At the transition-state theory on optB88-vdW//r2SCAN+rVV10 (no better than guessing on published processes) level, the initial uptake of triethylaluminium after the inhibitor aniline (100 Pa; a layer with a one-molecule gap in each cell wherever it stays) on pristine Ru(0001) compared to a-SiO₂ with a surface OH density of 4.1 per nm² (P_prec = 10 Pa) (remark: r2SCAN+rVV10 missed its lab check on sticking probabilities; first steps on ideal surfaces, not a film's selectivity; one patch of a glass that a learned potential made; the slab has a lower form; this approach missed its lab check on selectivity; uptake on Ru(0001) may be too high) shows a log10 of the relative uptake rate on Ru(0001) versus SiO₂ at 150 °C of 0.0, a log10 of the relative uptake rate on Ru(0001) versus SiO₂ at 250 °C of 0.0 and a log10 of the relative uptake rate on Ru(0001) versus SiO₂ at 350 °C of -0.5.